First-principles data

TiTaW2 [F-43m] was studied in RPA@r²SCAN, where its E_form equals 0.00 eV/atom. Within RPA@r²SCAN, Rh3Si [I4/mcm] (remark: doubtful: it includes the strain energy of another functional's geometry) is found to have an E_form of -0.46 eV/atom. Within GGA-PBEsol, Ba2CuO2F2 [I4/mmm] is found to have an E_form of -2.64 eV/atom. MgCdO2 [R-3m] was studied in GGA-PBEsol, where its E_form equals -1.87 eV/atom.